formula & symmetry & case & theory & remark & result \\
\hline
W adatom on Al(111) & - & - & transition-state theory on RPBE & the same calculation in r2SCAN+rVV10 missed its lab check on barriers; functionals disagree on its spin; the prefactor is assumed, and may be tenfold off & rate per path of exchange with a surface atom (25 °C) 1.9e+11 s⁻¹ \\
Al$_{2}$O$_{3}$(1-102) (α phase, clean surface) & - & ordered monolayer of the thiol C8H18S (R-SH → RS* + H*, R = octyl, H* on a surface anion), surface density 2.74 molecules per nm², 2 in each cell & optB88-vdW on rev-vdW-DF2 geometries & this kind of calculation missed its lab check; such changes were mostly too negative & change in work function on coating (the step in the vacuum level, with no band bending) 0.02 eV \\
cubic BN & F-43m & vanadium dopant on a B site, charge +1, spin 1/2, about D2d symmetry, nucleus: B with 4 N at 1.55 to 1.56 Å, 5.13 Å from the atom with the most spin, mean of 8 alike & DD-PBE0 on HSE06 geometries & - & isotropic ¹¹B hyperfine coupling a 0.34 MHz; axial ¹¹B hyperfine coupling b (A∥ = a + 2b) 0.17 MHz; quadrupole coupling eQVzz/h of ¹¹B -0.08 MHz; net spin on the atom (in its Voronoi cell) 0.000 electrons \\
Pd segregated to the coincidence interface between Cu(111) and Ti(0001) & - & minimum-energy site, one solute / 0.66 nm², 4:3 surface supercell match, θ = 30°, Ti strains -0.6% and -0.6% & DFT (r2SCAN) & an idealized interface, with no sites tried inside the Ti & shortest Pd-Ti distance from the solute 2.42 Å; shortest Pd-Cu distance from the solute 2.49 Å; Hirshfeld magnetic moment of the Pd solute 0.00 μB; Voronoi volume of the Pd solute 13.2 Å³ \\
rutile O$_{2}$Sn & P4$_{2}$/mnm & Mg dopant on a Sn site, charge state -1, 1 unpaired electron, free-carrier scattering neglected, defect concentration 1 × 10²⁰ cm⁻³, T = 300 K, RTA & r2SCAN + T-matrix and Boltzmann transport & this method missed its lab check on dopants that give free carriers; the defect's scattering is probably a little low; leaves out scattering by the defect's spin or reorientation; the change in the bonds probably reaches beyond the atoms calculated; sensitive to a small gap between the defect's levels & phonon frequency (below which 50% of the heat is carried) 2.4 THz; phonon mean free path (below which 50% of the heat is carried) 81 nm \\
single Fe adatom at a close-packed step of fcc Co(100) & - & - & transition-state theory on r2SCAN+rVV10 with RPBE's prefactor & this method missed its lab check on barriers & rate per path of descending the step by a hop (25 °C) 0.0027 s⁻¹; rate per path of descending the step by a hop (100 °C) 2.9 s⁻¹; rate per path of descending the step by a hop (250 °C) 8500 s⁻¹; rate per path of descending the step by a hop (400 °C) 710000 s⁻¹ \\
Al diffusion along the Σ7 (21-30)[0001] symmetric tilt grain boundary in hcp Ru & - & - & DFT (PBEsol) & the same calculation in r2SCAN missed its lab check & activation energy including any defect formation (along [0001]) 2.60 eV; activation energy including any defect formation (along [4-510]) 3.68 eV \\
diamond cubic Si & - & Tl on a lattice site, defect charge of -1 & PBEsol (partly with r2SCAN force constants) + T-matrix & not checked against measurements & lowest resonant phonon-scattering frequency (sharp or broad, from the scattering phase shifts) 1.6 THz \\